We ran HSE06 on V_O–S complex near the a-HfO$_{2}$/a-InGaZnO$_{4}$ interface (5.7 Å into the amorphous HfO2 from interface 1) (remark: one site in one model; shallow levels aren't counted; the passivant doesn't stay bonded at the defect; includes a wider rearrangement of the stack; a more oxidized form may be more stable) and found that its charge state stable throughout the band gap of amorphous InGaZnO$_{4}$ is 6 e.